First-principles data

HgSnS [P21/m], (010) surface, 11.9 Å film by DFT-PBEsol -> mean distance to the nearest neighbour 2.672 Å, distance between the film's outermost nuclei 10.02 Å, shortest distance between two atoms 2.503 Å
WCo2Ni (100) surface [I4/mmm, #139], 3.6 Å thick layer by r²SCAN+rVV10 -> density of states within about 0.2 eV of the Fermi level 1.614 states/eV per atom